the reactant complex (RC) for Sb(N(CH3)2)3 + O → Sb(CH3NCH2)(N(CH3)2)2 + OH, a gas-phase abstraction (triplet) was studied in ωB97X-D3(BJ), where its entropy at 298 K and 1 bar relative to the separated reactants equals -87.7 J/(mol K), its Sb-O distance (additional bond between the two reactants) equals 1.83 Å, its Sb-O Mayer bond order (additional bond between the two reactants) equals 1.51, its total Hirshfeld charge on the first reactant's atoms equals 0.54 e and its net spin population on the first reactant's atoms equals 1.93.
Within ωB97X-D3(BJ), the reactant complex of the gas-phase protolysis Ti(CH3)Cl3 + N2H4 → Ti(NH2NH)Cl3 + CH4 (singlet) is found to have an entropy at 298 K and 1 bar relative to the separated reactants of -158.7 J/(mol K) and a total Hirshfeld charge on the first reactant's atoms of -0.23 e.
Within ωB97X-D3(BJ), the post-reactive complex in the gas-phase abstraction reaction of O atoms with RhH(PF3)4 to give Rh(PF3)4 and OH (triplet) is found to have an entropy at 298 K and 1 bar relative to the separated reactants of -67.7 J/(mol K), a total Hirshfeld charge on the first reactant's atoms of 0.14 e and a net spin population on the first reactant's atoms of 1.03.
Within ωB97X-D3(BJ), the product complex of the gas-phase ligand exchange Ti(CH3)Cl3 + Al(N(CH3)2)3 → Ti(N(CH3)2)Cl3 + Al(N(CH3)2)2(CH3) (singlet) is found to have an entropy at 298 K and 1 bar relative to the separated reactants of -188.6 J/(mol K), a Ti-N distance (additional bond between the two reactants) of 2.06 Å, a Ti-N Mayer bond order (additional bond between the two reactants) of 0.68, a Cl-Al distance (additional bond between the two reactants) of 2.23 Å, a Cl-Al Mayer bond order (additional bond between the two reactants) of 0.70 and a total Hirshfeld charge on the first reactant's atoms of -0.29 e.
the product complex of the gas-phase protolysis Rh(CH2CHCHCH2)Cp + HBr → Rh(CH2CHCHCH2)Br + CpH (singlet) was studied in ωB97X-D3(BJ), where its entropy at 298 K and 1 bar relative to the separated reactants equals -157.0 J/(mol K) and its total Hirshfeld charge on the first reactant's atoms equals 0.33 e.
Within ωB97X-D3(BJ), the product complex of the vapor-phase ligand redistribution NbHCl4 + AlH3 → NbH2Cl3 + AlH2Cl (singlet) is found to have an entropy at 298 K and 1 bar relative to the separated reactants of -147.2 J/(mol K), a Nb-Al distance (additional bond between the two reactants) of 2.77 Å, a Nb-Al Mayer bond order (additional bond between the two reactants) of 0.53, a Nb-H distance (additional bond between the two reactants) of 1.85 Å, a Nb-H Mayer bond order (additional bond between the two reactants) of 0.51 and a total Hirshfeld charge on the first reactant's atoms of -0.06 e.
Within ωB97X-D3(BJ), the reactant complex of the gas-phase insertion CoCl2 + SiF2 → Co(SiClF2)Cl (quartet) is found to have an entropy at 298 K and 1 bar relative to the separated reactants of -130.0 J/(mol K), a Co-F distance (additional bond between the two reactants) of 2.02 Å, a Co-F Mayer bond order (additional bond between the two reactants) of 0.29, a total Hirshfeld charge on the first reactant's atoms of 0.07 e and a net spin population on the first reactant's atoms of 2.94.
Within ωB97X-D3(BJ), the product complex of the gas-phase protolysis Rh(CH2CHCHCH2)Cp + HCl → Rh(CH2CHCHCH2)Cl + CpH (singlet) is found to have an entropy at 298 K and 1 bar relative to the separated reactants of -154.5 J/(mol K) and a total Hirshfeld charge on the first reactant's atoms of 0.34 e.
Within ωB97X-D3(BJ), the reactant complex of the gas-phase silylation Ni(dmap)2 + SiH2Cl2 → Ni(SiHCl2)(dmap) + Hdmap (singlet; Hdmap: 1-dimethylamino-2-propanol, dmap: 1-dimethylamino-2-propoxide) (remark: spin-contaminated) is found to have an entropy at 298 K and 1 bar relative to the separated reactants of -183.2 J/(mol K), a O-Si distance (additional bond between the two reactants) of 1.90 Å, a O-Si Mayer bond order (additional bond between the two reactants) of 0.53 and a total Hirshfeld charge on the first reactant's atoms of 0.36 e.
the product complex of the gas-phase ligand exchange WF6 + Ga(CH3)3 → W(CH3)F5 + Ga(CH3)2F (singlet) was studied in ωB97X-D3(BJ), where its entropy at 298 K and 1 bar relative to the separated reactants equals -170.5 J/(mol K), its F-Ga distance (additional bond between the two reactants) equals 2.00 Å, its F-Ga Mayer bond order (additional bond between the two reactants) equals 0.36 and its total Hirshfeld charge on the first reactant's atoms equals -0.24 e.
Within ωB97X-D3(BJ), the association complex formed by WH3F3 and BH3 in the gas phase before they exchange ligands to yield WH4F2 and BH2F (singlet) is found to have an entropy at 298 K and 1 bar relative to the separated reactants of -148.7 J/(mol K), a W-B distance (additional bond between the two reactants) of 2.40 Å, a W-B Mayer bond order (additional bond between the two reactants) of 0.43, a H-B distance (additional bond between the two reactants) of 1.37 Å, a H-B Mayer bond order (additional bond between the two reactants) of 0.41 and a total Hirshfeld charge on the first reactant's atoms of 0.17 e.
Within ωB97X-D3(BJ), the precursor complex for gas-phase protolysis, RuOF4 + HN(CH3)2 → RuO(N(CH3)2)F3 + HF (singlet) is found to have an entropy at 298 K and 1 bar relative to the separated reactants of -169.9 J/(mol K) and a total Hirshfeld charge on the first reactant's atoms of -0.33 e.
Within ωB97X-D3(BJ) (ωB97X-V for some structures), an intermediate of the gas-phase ligand exchange MoO2(acac)2 + SiH3N(CH3)2 → MoO2(N(CH3)2)(acac) + SiH3OC(CH3)(CHC(CH3)(O)) (singlet, with both the old and the new bonds; acac: acetylacetonate) is found to have an entropy at 298 K and 1 bar relative to the separated reactants of -222.4 J/(mol K).
the reactant complex of the gas-phase abstraction Nb((CH3)3CN)(N(CH3)2)3 + OH → Nb(CH3C(CH2)(CH3)N)(N(CH3)2)3 + H2O (doublet) was studied in ωB97X-D3(BJ), where its entropy at 298 K and 1 bar relative to the separated reactants equals -133.2 J/(mol K), its Nb-O distance (additional bond between the two reactants) equals 1.99 Å, its Nb-O Mayer bond order (additional bond between the two reactants) equals 0.92, its total Hirshfeld charge on the first reactant's atoms equals 0.27 e and its net spin population on the first reactant's atoms equals 1.00.